Calculated properties

orthorhombic Cu2CdGeSe2Te2 (Fmm2) by rSCAN (remark: doubtful: it includes the strain energy of another functional's geometry) -> ΔHf -0.30 eV atom⁻¹
monoclinic MgY2F8 (C2/m) by HSE -> ΔHf -4.14 eV atom⁻¹
monoclinic Zr4Te3Se (Pm) by SevenNet-0 (machine-learned potential) -> ΔHf -0.93 eV atom⁻¹
monoclinic Ti3Si2Ge4 (C2) by HSE -> ΔHf -0.45 eV atom⁻¹